r2SCAN+rVV10 predicts that a freestanding Hf₀.₅Zr₀.₅O₂ membrane with (001) faces and 2 cation layers, derived from the tetragonal P42/nmc polymorph (indices in the a, b, c = 3.6, 3.6, 5.2 Å setting, Hf/Zr alternating plane by plane, after adsorption of 2 H₂O per side per 26 Å² cell) (remark: not checked against measurements; it may have no barrier to the lower form; only metastable) has a magnitude of the in-plane cation–anion polar displacement at the film center of 0.046 Å and an out-of-plane polar displacement of cations relative to anions at the film centre (magnitude) of 0.009 Å.